DFT results

When GaIrFeTa (F-43m, No. 216) is calculated with DFT-r2SCAN, the average Bader charge of Ta is 1.35 e, the average Bader charge of Fe is -0.06 e, the average Bader charge of Ir is -1.64 e and the average Bader charge of Ga is 0.35 e.
When Ca2RuIrO6 (C2/m) is calculated with DFT-r2SCAN, the average Bader charge of Ca is 1.59 e, the average Bader charge of Ru is 1.79 e, the average Bader charge of Ir is 1.72 e and the average Bader charge of O is -1.11 e.
We ran DFT-r2SCAN on ZnAuCuMn (F-43m, No. 216) and found that its average Bader charge of Mn is 0.75 e, its average Bader charge of Cu is -0.03 e, its average Bader charge of Au is -0.96 e and its average Bader charge of Zn is 0.24 e.
We ran DFT-r2SCAN on CoCr2B2 (P4/mbm, No. 127) and found that its average Bader charge of Cr is 0.93 e, its average Bader charge of Co is -0.05 e and its average Bader charge of B is -0.90 e.
We ran DFT-r2SCAN on CaLaPd8B2 (P6/mmm) and found that its average Bader charge of Ca is 1.43 e, its average Bader charge of La is 1.66 e, its average Bader charge of Pd is -0.42 e and its average Bader charge of B is 0.14 e.
We ran DFT-r2SCAN on HfPdSi (P21/m) and found that its average Bader charge of Hf is 1.66 e, its average Bader charge of Pd is -0.97 e and its average Bader charge of Si is -0.68 e.
When Zr2CBi (R-3m, No. 166) is calculated with DFT-r2SCAN, the average Bader charge of Zr is 1.60 e, the average Bader charge of C is -2.26 e and the average Bader charge of Bi is -0.93 e.
When PtNb5Ta2 (I4/mmm, No. 139) is calculated with DFT-r2SCAN, the average Bader charge of Ta is -0.06 e, the average Bader charge of Nb is 0.40 e and the average Bader charge of Pt is -1.86 e.
We ran DFT-r2SCAN on ordered Ba0.5Sr0.5In2 (Imm2, No. 44) and found that its average Bader charge of Ba is 1.15 e, its average Bader charge of Sr is 1.34 e and its average Bader charge of In is -0.62 e.
We ran DFT-r2SCAN on Pd6RhFe (P4/mmm, No. 123) and found that its average Bader charge of Fe is 0.85 e, its average Bader charge of Rh is 0.10 e and its average Bader charge of Pd is -0.16 e.
When C20H20CuF6N4P (I-4, No. 82) is calculated with r2SCAN+rVV10, the average Bader charge of N is -1.32 e, the average Bader charge of H is 0.09 e, the average Bader charge of Cu is 0.78 e, the average Bader charge of C is 0.19 e, the average Bader charge of P is 3.99 e and the average Bader charge of F is -0.83 e.
When ordered RhGe0.75Si0.25 (Pm, No. 6) is calculated with DFT-r2SCAN, the average Bader charge of Rh is -0.50 e, the average Bader charge of Ge is 0.41 e and the average Bader charge of Si is 0.80 e.